Simulation summary

Task: estimate the r2SCAN result for Ba3GeO4 in Pmn21.
Answer: effective mass of electrons 1.30 m0

Q: What does HSE06 with spin-orbit coupling where it matters, over all directions give for In2ICl in I-4m2, tetragonal (carriers: electrons)?
A: The effective mass of electrons is 0.29 m0.

Q: What does r²SCAN, without spin-orbit coupling, over all directions give for strontium iodide in P42/mnm, tetragonal?
A: The effective mass of electrons is 0.66 m0.

Experiment gives CdS (wurtzite, zincblende) an electron mass of 0.21 m_e (300 K).
Task: estimate the r²SCAN+rVV10, without spin-orbit coupling, over all directions result for cadmium sulphide in P4/nmm, tetragonal.
Answer: effective mass of electrons 0.34 m0

Task: estimate the r²SCAN+rVV10, without spin-orbit coupling, over all directions result for Bi2HfO4Se in P21/c, monoclinic.
Answer: effective mass of electrons 0.24 m0

Task: estimate the HSE06 with spin-orbit coupling where it matters, over all directions result for Cu2Ga2SeS3 in C2.
Answer: effective mass of electrons 0.19 m0

Q: What does r²SCAN+rVV10, without spin-orbit coupling, over all directions give for GaAlSi2As2 in P63mc, hexagonal?
A: The effective mass of electrons is 0.38 m0.

Q: What does r²SCAN, without spin-orbit coupling, over all directions give for Y2Zr2O7 in Fd-3m?
A: The effective mass of electrons is 0.82 m0.

Task: estimate the HSE06 with spin-orbit coupling where it matters, over all directions result for Sc2CO in R-3m.
Answer: effective mass of electrons 0.25 m0

Task: estimate the r2SCAN result for tin(IV) pyrophosphate in P212121, orthorhombic.
Answer: effective mass of electrons 0.54 m0

Q: What does HSE06 with spin-orbit coupling where it matters, over all directions give for GeSbSe in Pnna (carriers: electrons)?
A: The effective mass of electrons is 0.35 m0.

Task: estimate the r²SCAN, without spin-orbit coupling, over all directions result for Ac2Sn2O7 in Fd-3m, cubic.
Answer: effective mass of electrons 0.31 m0

As measured, SnSe2 (P-3m1) has an electron mass of 0.4 m_e (single crystal, effective mass, n-type, uncertainty 0.2).
Task: estimate the HSE06 with spin-orbit coupling where it matters, over all directions result for tin diselenide in R-3m, rhombohedral (carriers: electrons).
Answer: effective mass of electrons 0.34 m0

Task: estimate the HSE06 with spin-orbit coupling where it matters, over all directions result for TaRhGe in F-43m, cubic.
Answer: effective mass of electrons 0.32 m0

Task: estimate the r²SCAN+rVV10 result for Ca3PbS4 in I4/mmm.
Answer: effective mass of electrons 0.38 m0

Q: What does HSE06 with spin-orbit coupling where it matters, over all directions give for GeICl in Pnma, orthorhombic (carriers: electrons)?
A: The effective mass of electrons is 0.48 m0.

Task: estimate the HSE06 with spin-orbit coupling where it matters, over all directions result for Hf2OS3 in P21/m, monoclinic (carriers: electrons).
Answer: effective mass of electrons 0.76 m0

Q: What does r²SCAN, without spin-orbit coupling, over all directions give for Ca2OCl2 in Ibam?
A: The effective mass of electrons is 0.71 m0.

Q: What does r²SCAN, without spin-orbit coupling, over all directions give for K4TeO5 in P-1, triclinic?
A: The effective mass of electrons is 0.50 m0.

Q: What does r²SCAN, without spin-orbit coupling, over all directions give for actinium bromide in R-3c, rhombohedral?
A: The effective mass of electrons is 0.92 m0.

Task: estimate the r²SCAN, without spin-orbit coupling, over all directions result for SnTe3O8 in Ia-3, cubic.
Answer: effective mass of electrons 0.91 m0

Task: estimate the r²SCAN+rVV10, without spin-orbit coupling, over all directions result for CdZnInOF5 in Pc, monoclinic.
Answer: effective mass of electrons 0.39 m0

In experiments on Sb2Se3 (Pnma), the electron mass is 2.2 m_e.
Task: estimate the r²SCAN+rVV10, without spin-orbit coupling, over all directions result for antimonselite (antimony triselenide).
Answer: effective mass of electrons 0.40 m0

Task: estimate the r²SCAN, without spin-orbit coupling, over all directions result for AgCd2AlS4 in I-42m, tetragonal.
Answer: effective mass of electrons 0.22 m0